According to r2SCAN+rVV10, Ru(101̄0) + 26.2 F/nm² (adsorbed on the bare surface) (surface unit cell of 0.92 nm²) (remark: a rebuilt layer, which a real surface needn't reach; its electronic state is in doubt; r2SCAN+rVV10's magnetism here may be an artefact) has a q_Ru from Bader analysis before modification, averaged over surface Ru that will bond to 1 added F of 0.03 e, a mean atoms-in-molecules (AIM) Bader charge after the modification for surface Ru having 1 added F in its coordination shell of 0.25 e, a ⟨d(Ru–Ru)⟩ of the intact back bonds before modification for surface Ru bonded to 1 of the added F atoms of 2.660 Å and an avg. Ru-Ru back bond length, modified surface, intact bonds, surface Ru with 1 added F of 2.642 Å.